{"formula": "amorphous GaZnO_x (Ga/Zn = 1/1)", "case": "Zn atom (bonded to 4 O; 2.87 Å from the defect) at interstitial H (charge -1; as H on metal; nearest metals Ga at 1.5 Å, Zn at 2.1 Å, Ga at 2.7 Å, Zn at 2.9 Å and Ga at 3.1 Å)", "xc": "HSE06 on r²SCAN geometries", "remark": "such values missed their lab check; a learned potential made the glass; usually not the lowest form at this charge; includes a lasting rearrangement of the glass", "⁶⁷Zn quadrupole coupling constant (C_Q) [MHz]": 20.7}
{"formula": "zinc-blende GaP", "sg": "F-43m", "case": "Ga interstitial, net spin moment: 1 μB for charge +2, 0 μB for charge +1, metastable defect configuration for charge +1", "xc": "DD-r²SCAN", "remark": "such barriers missed their lab check, and real ones can be far lower", "classical h⁺ capture barrier (CCD curve crossing, q_initial = +1) [eV]": 0.57, "Marcus barrier for hole capture in charge state +1 [eV]": 0.67}
{"formula": "monoclinic ZrO2", "sg": "P21/c", "case": "S at the O position, charge -1, spin 1/2, on the O site with 3 Zr at a mean 2.09 Å, about C1 symmetry, nucleus: Zr with 7 O at 2.06 to 2.30 Å, 5.63 Å from the atom with the most spin", "xc": "DFT-HSE06", "remark": "hardly checked against measurements for such a metal; the orbital term is left out, and may be large; the isotropic part lacks core polarization", "⁹¹Zr anisotropic hyperfine coupling constant b (A∥ = a + 2b) [MHz]": 0.30}
{"formula": "InAl3As4", "sg": "P-43m", "case": "B interstitial, ordered alloy", "xc": "DFT-HSE06", "closest boron–arsenic distance, charge state +3 [Å]": 2.20, "closest boron–arsenic distance, charge state +1 [Å]": 2.00, "closest boron–aluminum distance, charge state -1 [Å]": 2.01}
{"formula": "reaction Ir(CH2CHCHCH2)(Cp)* → Ir(CH2CHCCH2)(Cp)* + H* on Ir(111) precovered with 5.6 NH per nm²", "case": "1.61 nm² surface supercell", "xc": "r²SCAN+rVV10//rev-vdW-DF2", "remark": "the same calculation in rev-vdW-DF2 missed its lab check on clean surfaces' barriers; the layer rearranges into a lower form than its reference; the layer has a lower arrangement that the search missed; counts from the reactant's rearranged layer; the top may be too high, as its layer is in a higher form than the reactant's; the search may have missed a lower arrangement of the layer", "Ea from the adsorbed reactant [eV]": 0.97}
{"formula": "α-cristobalite SiO2(101) with 4.9 single silanols per nm², then modified (added HF: 3.7 per nm²)", "case": "recoil ejection of HF from the surface, kick along the outward normal to the group HF as a whole, which has no covalent bonds to the surface and whose F lies 0.45 Å below the highest atom, 1.63 nm² cell at 0 K, one trajectory after a recoil of 1.359 eV, the departing fragment being the kicked atoms with any ligands that hung on them, less any that have broken away", "xc": "r²SCAN molecular dynamics", "remark": "may be off, as the trajectory didn't conserve energy well", "Δz of the departing fragment at 130.3 fs [Å]": 3.51, "Δz of the departing fragment at 164.8 fs [Å]": 4.01, "Δz of the departing fragment at 205.3 fs [Å]": 4.51, "Δz of the departing fragment at 328.3 fs [Å]": 5.00}
{"formula": "α-Al2O3", "sg": "R-3c", "case": "interstitial Co, charge +1, spin 1, about S6 symmetry, nucleus: Al with 6 O at 1.83 to 2.03 Å, 2.81 Å from the atom with the most spin, mean of 6 alike", "xc": "DD-PBE0 on HSE06 geometries", "remark": "the isotropic part lacks core polarization", "²⁷Al Fermi contact coupling A_iso [MHz]": -0.69, "²⁷Al dipolar hyperfine coupling b (A∥ = a_iso + 2b) [MHz]": 0.86}
{"formula": "gas-phase silylation reaction RhCl3 + Si2Cl6 → Rh(SiCl3)Cl2 + SiCl4", "xc": "r²SCAN-D4 on a saddle from the learned potential OrbMol-v2", "remark": "not checked against measurements; DFT didn't confirm this saddle; a ground state's spin is unsure", "Eel(TS) − ΣE_el(isolated reactants) for the singlet path [kJ/mol]": 60.4}
{"formula": "MoSi2", "sg": "I4/mmm", "case": "Rh diffusing by the vacancy mechanism, Mo-site substitutional–vacancy pair, vacancy also on the Mo site", "xc": "DFT-r2SCAN", "remark": "not checked against measurements; may not be converged with the cell's size", "Eb(solute–vacancy), with Eb > 0 for attraction [eV]": 0.16}
{"formula": "amorphous In-Ga-Zn oxide (In:Ga:Zn = 3:1:1)", "case": "Zn atom (bonded to 4 O; 2.25 Å from the defect) at an O vacancy with one H 3.4 Å away (charge -1; as H on metal; the missing O was bonded to 2 In, 1 Ga and 1 Zn; the metals nearest to the vacant site are In at 1.9 Å, In at 1.9 Å, In at 2.5 Å, Zn at 2.5 Å and Ga at 3.3 Å)", "xc": "HSE06 on r²SCAN geometries", "remark": "such values missed their lab check; a learned potential made the glass; metals trap two of the electrons, and in HSE06 such forms are almost never as stable as charge +1", "⁶⁷Zn quadrupole coupling constant (C_Q) [MHz]": -18.9}
{"formula": "Mo3Al", "sg": "Pm-3n", "case": "Cu diffusing by the vacancy mechanism, substitutional on the Mo site, paired with a Mo vacancy, chemical potentials limited by the elemental phases or spontaneous vacancy formation, competing compounds neglected", "xc": "DFT-r2SCAN", "remark": "this method missed its lab check; an upper bound; diffusion in real samples may be far faster", "diffusion activation energy at the equilibrium vacancy concentration under Mo-rich conditions [eV]": 5.80, "diffusion activation energy at the equilibrium vacancy concentration under Al-rich conditions [eV]": 5.46}
{"formula": "ScAl", "sg": "Pm-3m", "case": "isolated [100] wire in vacuum, 1.52 nm in diameter,, 32 atoms/cell, cell formula Al16Sc16", "xc": "PBEsol on rescaled r²SCAN geometries", "remark": "not checked against measurements", "excess energy with respect to bulk at 0 K [eV per atom]": 0.510, "energy relative to bulk, normalised to the nominal surface area (T = 0 K) [J/m²]": 1.65}